[PBEsol on r²SCAN geometries] monoclinic-phase HfO₂ (1̄11), bare prior to replacing O with 2 Br (3.1 per square nanometre), recoil ejection of HfBr2 from the surface, whole-group outward normal kick of HfBr₂ (shared ligands counted), surface bonds 4 Hf-O + 3 Br-Hf, Hf depth 2.50 Å below the highest atom, 1.31 nm² cell at 0 K (remark: not checked against measurements): frozen-geometry removal energy E_rem of neutral HfBr₂ = 18.70 eV